DFT results

Crystal & Theory & Surface formation energy [J/m^2] & Chemical potential at which the surface clears [eV] & Chemical-potential margin to the nearest phase boundary [eV] & seg. energy [eV] \\
\hline
gallium in the (001) face of silicon at −1.6 percent strain with the aluminum chemical potential set to Δμ = −0.4 eV & r2SCAN & 1.40 & -0.520 & 0.12 & -1.39 \\